Simulation summary

Within r2SCAN-L, tetragonal Co3GeAl2 (space group P4/mmm) is found to have an electronic DOS in a window of about ±0.2 eV centered on the Fermi energy of 0.390 states/eV per atom, a spin polarization around the Fermi energy of 55.88 % and a highest spin magnetic moment among all atomic sites of 0.634 Bohr magnetons.
rhombohedral NaScSe2 (space group R3m) was studied in r²SCAN, where its Γ-point frequency of the computational cell's topmost phonon branch equals 296.2 1/cm.
orthorhombic NbCu2 (space group Immm) was studied in GGA-PBEsol, where its electronic DOS in a window of about ±0.2 eV centered on the Fermi energy equals 0.445 states/eV per atom and its average electron speed at the Fermi level equals 4.368 10⁵ m/s.
Within GGA-PBEsol, orthorhombic Mn5Pt (space group Cmmm) (remark: doubtful) is found to have a cell volume per atom of 11.8 Å³ per atom.
tetragonal lithium zinc phosphate (LiZnPO4) (space group I-4) was studied in PET-OMAD-S+D3(BJ) (machine-learned potential), where its stiffness matrix element C44 equals 37.79 GPa, its Poisson's ratio (Voigt–Reuss–Hill average) equals 0.340, its polycrystalline longitudinal sound velocity equals 5.443 km/s, its S-wave velocity of the polycrystalline material equals 2.679 km/s and its elastic Debye temperature θ_D equals 396.4 K.
Ca3Zn2P4 (space group C2/m) was studied in HSE, where its formation energy from the elements equals -0.95 eV/atom.
tetragonal LaPdAgGa2 (space group I-4m2) was studied in HSE (remark: doubtful: it relaxed to a cell whose proportions differ from the given one's by over 8%), where its electronic DOS in a window of about ±0.2 eV centered on the Fermi energy equals 0.493 states/eV per atom.
Within MACE-MPA-0 (machine-learned potential), tetragonal TiIr2Ga (space group I4/mmm) is found to have a K_0 of 242 GPa.